- LaCuOS [Cmme, #67]: LDA formation energy per atom -2.2 eV/atom
- Al2TeSeAt2 [P-1, #2]: PET-MAD-S 1.6+D3(BJ) (machine-learned potential) formation energy per atom -0.7 eV/atom